DFT results

## RbBaSb (P63/mmc)
r2SCAN+rVV10 results
shear elastic modulus: 16.2 GPa
tensile modulus: 40.0 GPa
Poisson's ratio ν: 0.23
density: 4.82 g/cc
hydrostatic bulk modulus: 24.8 GPa
Ranganathan–Ostoja-Starzewski anisotropy index: 0.18

## Cr2LaB6 (Immm)
r2SCAN results
shear elastic modulus: 188 GPa
tensile modulus: 426 GPa
Poisson's ratio ν: 0.13
density: 5.85 g/cc
hydrostatic bulk modulus: 192 GPa
Ranganathan–Ostoja-Starzewski anisotropy index: 0.17

## Al2Sc3B2 (Cmmm)
r2SCAN results
shear elastic modulus: 93.3 GPa
tensile modulus: 218 GPa
Poisson's ratio ν: 0.17
density: 3.31 g/cc
hydrostatic bulk modulus: 108 GPa
Ranganathan–Ostoja-Starzewski anisotropy index: 0.95

## Ga3IrSr2 (P63/mmc)
r2SCAN results
shear elastic modulus: 44.2 GPa
tensile modulus: 108 GPa
Poisson's ratio ν: 0.22
density: 7.53 g/cc
hydrostatic bulk modulus: 59.8 GPa
Ranganathan–Ostoja-Starzewski anisotropy index: 0.47